Calculated properties

* orthorhombic NbWMo4 (Cmm2): MACE-MPA-0 (machine-learned potential) lowest zone-center optical phonon frequency (negative if imaginary) 64.64 cm^-1
* TaRh6Pt5 (Cmmm), (010) surface, 17.4 Å film: r2SCAN surface energy σ 2.18 J/m²